trigonal Ga2InNi2(0001) surface in P-3m1, thickness t = 9.7 Å | PBEsol | calculated VBM–CBM gap: 0.00 eV
tetragonal W2NbTa in P4mm | HSE06 | calculated VBM–CBM gap: 0.00 eV
monoclinic Rh6IrFe2(0 0 1) surface in C2/m, thickness t = 12.9 Å | HSE06 | calculated VBM–CBM gap: 0.00 eV
rhombohedral Sn2Pb3S2Se3(11-20) surface in R3m, thickness t = 8.4 Å | r2SCAN (remark: doubtful: the cells may differ in a second way, such as a distortion that only some of them made, so their differences needn't come from the stated change) | calculated VBM–CBM gap: 1.24 eV
ZrAu in P4/nmm, (100) surface, 12.3 Å film | HSE06 | calculated VBM–CBM gap: 0.00 eV
rhombohedral Sn2HfS3Se3 in R3 | HSE06+D3 | calculated VBM–CBM gap: 1.17 eV
PdNi, (11-20) film, about 8 Å thick, with Ru for the outermost Pd | HSE03 | calculated VBM–CBM gap: 0.00 eV
tetragonal TaHf2Si2 in P4/mbm | HSE06 | calculated VBM–CBM gap: 0.00 eV
tetragonal ScMg4Ca3(1 1 0) surface in P4/mmm, thickness t = 5.3 Å | r2SCAN | calculated VBM–CBM gap: 0.00 eV
orthorhombic AlSiP3(0 0 1) surface in Pnma, thickness t = 12.1 Å | HSE12s | calculated VBM–CBM gap: 0.95 eV
tetragonal Pd2Y3(1 0 0) surface in P4/mbm, thickness t = 11.5 Å | PBEsol | calculated VBM–CBM gap: 0.00 eV
cubic CuMoNbTi in F-43m | HISS | calculated VBM–CBM gap: 0.00 eV
monoclinic Bi3Sb2Se in C2/m | HSE06 | calculated VBM–CBM gap: 0.00 eV
rhombohedral uranyl fluoride in R-3m, isolated sheet, 1-layer slab | HSE06+D3(BJ) | calculated VBM–CBM gap: 5.10 eV
tetragonal In2AuNi2(1 0 1) surface in P4/mbm, thickness t = 12.0 Å | PBEsol | calculated VBM–CBM gap: 0.00 eV
orthorhombic BaSeS in Cmcm, isolated sheet, number of layers: 3 | HSE06+D3 | calculated VBM–CBM gap: 2.02 eV
tetragonal InCu2Rh in I-4m2 | r2SCAN+SOC | calculated VBM–CBM gap: 0.00 eV
AuHfN, thin (010)-oriented layer, roughly 10 angstroms thick, using the ordered phase's crystallographic axes | HISS | calculated VBM–CBM gap: 0.00 eV
monoclinic TeSe2 in C2, isolated sheet, number of layers: 2 | GW (G0W0@r2SCAN) | calculated VBM–CBM gap: 2.59 eV
InAu4Pd, thin (100)-oriented layer, roughly 9 angstroms thick, using the ordered phase's crystallographic axes | PBEsol | calculated VBM–CBM gap: 0.00 eV
tetragonal SnSrS2F in P4/nmm | SCAN+rVV10 | calculated VBM–CBM gap: 0.00 eV
SrO3 in Aea2, (100) surface, 11.7 Å film | r2SCAN | calculated VBM–CBM gap: 2.85 eV
monoclinic SnIn2Br2I2(0 1 0) surface in C2/m, thickness t = 10.8 Å | HSE06 | calculated VBM–CBM gap: 1.58 eV
rhombohedral Sn2Ag4Se5 in R-3m | HSE06 | calculated VBM–CBM gap: 0.00 eV
orthorhombic TiSnAg2Te4 in Fmm2 | HSE06 | calculated VBM–CBM gap: 0.74 eV
In2STe2 in Imm2 | HSE06 | calculated VBM–CBM gap: 1.91 eV
tetragonal Bi2CuTi4 in I4/mcm | HSE06 | calculated VBM–CBM gap: 0.00 eV
cubic RuTaLiSi(1 1 0) surface in F-43m, thickness t = 19.1 Å | rev-vdW-DF2 | calculated VBM–CBM gap: 0.00 eV
YRhZn, (10-10) film, about 12 Å thick (on the ordered crystal's own axes), with Ir for the outermost Rh | optB88-vdW | calculated VBM–CBM gap: 0.00 eV
monoclinic LiNaH6Si4O12 in Cc | DD-r2SCANH | calculated VBM–CBM gap: 9.73 eV
orthorhombic Sn2Lu in Cmcm | HSE12 | calculated VBM–CBM gap: 0.00 eV
orthorhombic In2PdCa in Cmcm | HSE06 | calculated VBM–CBM gap: 0.00 eV